Calculated properties

Within r2SCAN+rVV10, the potassium zinc chloride K$_{2}$ZnCl$_{4}$ (No. 62) is found to have a computed E$_{g}$^dir of 5.13 eV. the calcium cadmium fluoride Ca$_{4}$CdF$_{10}$ (No. 166) was studied in HSE06 hybrid DFT, where its computed E$_{g}$^dir equals 7.26 eV and its computed band gap with SOC equals 6.92 eV. the chromium molybdenum sulfide CrMo$_{2}$S$_{4}$ (No. 15) was studied in HSE06 hybrid DFT, where its computed E$_{g}$^dir equals 0.53 eV. Ag$_{2}$Ba$_{2}$CuF$_{14}$Mg (No. 15) was studied in HSE06 hybrid DFT, where its computed E$_{g}$^dir equals 0.68 eV.